clean Ru(0001), pentakis(dimethylamido)tantalum adsorbed on a full inhibitor layer of acetic acid (bound by AcOH → C2H3O2* + ½ H2; 7.6 per nm²), 1.57 nm² supercell, gas pressure 10 Pa by transition-state theory on optB88-vdW//r²SCAN+rVV10 (remark: not checked against measurements; with estimated vibrations) -> log10 θ_mol,eq (fractional, non-reactive) at 250 °C -8.6
atomic N adsorbed on chlorinated rutile TiO2(110), with 2.6 terminal Cl and 2.6 bridging Cl per nm², surface coverage 0.87 /nm² by rev-vdW-DF2//r²SCAN+rVV10 (remark: not checked against measurements; depends on the slab's thickness; at best metastable, as a reacted form is lower in r2SCAN+rVV10; a bond of the surface opens) -> Ead (negative values indicate attraction to the surface) -1.86 eV, energy of adsorption from half an isolated N2 molecule 3.30 eV
cubic Al2 Lu1 (#227), ideal stoichiometry by PBEsol + transition-state theory with r²SCAN vibrations (remark: the same calculation in r2SCAN missed its lab check on diffusion in compounds; a lower path may exist) -> Arrhenius activation energy of the Lu net-transport diffusion coefficient (not the tracer one) at 300 °C 2.89 eV, lg D of Lu at 100 °C, mass-transport diffusivity rather than tracer diffusivity, D in cm² s⁻¹ -41.0, lg D of Lu at 300 °C, mass-transport diffusivity rather than tracer diffusivity, D in cm² s⁻¹ -27.4, lg D of Lu at 400 °C, mass-transport diffusivity rather than tracer diffusivity, D in cm² s⁻¹ -23.6
InAs (space group F-43m) doped with 5.6×10²⁰ cm⁻³ S occupying 3.12% of the As sublattice, periodic dopant array, charge state q = 0, cell fixed to the undoped r2SCAN+rVV10 lattice, no SOC by TASK on r²SCAN geometries (remark: not checked against measurements) -> root-mean-square matrix element for electron scattering by dopants, multiplied by the cell volume, at wavevector transfer 0.90 Å⁻¹ and 1.27 eV from the band edge 98 eV Å³
MoF5(g) + 5 SiH(CH3)3(g) → Mo(s) + 5 SiF(CH3)3(g) + (5/2) H2(g) by CCSD(T) with measured sublimation enthalpies -> enthalpy of reaction at 298 K -8.36 eV
cubic scandium trialuminide (Al3Sc) (#221), aluminum atoms randomly occupying scandium lattice sites, 48% of Sc sites, equivalent to 12.0 per 100 total lattice sites by DFT (PBEsol) -> rms displacement u_rms of atoms from their lattice sites 0.05 Å, largest principal strain against the perfect crystal at equal volume (in any cell, uncertain by up to 2 points) 0.3 %
P segregant at the N-terminated Ir(111)/TiN(111) coincidence interface, substituting on the most compressed Ir site, one solute atom per 1.02 nm², matched at 16:13 surface cells, rotated by 13.9°, TiN strained by 0.8% and 0.8% by r2SCAN meta-GGA (remark: not checked against measurements; an idealized interface, with no sites tried inside the TiN) -> E_seg vs. substitutional solute in bulk Ir (E_seg < 0: segregation favored) -1.38 eV
hafnon (hafnium orthosilicate), defect pair of interstitial H and a F dopant on an O site, charge 0, atom: F with 1 Si at 2.10 Å, 2 Hf at 2.17 to 2.25 Å and 6 O at 2.35 to 2.72 Å, part of the defect by PBEsol ΔSCF on r²SCAN geometries (remark: such values missed their lab check, which had only other elements) -> ΔEB(F 1s) relative to F_O (q = +1) -2.92 eV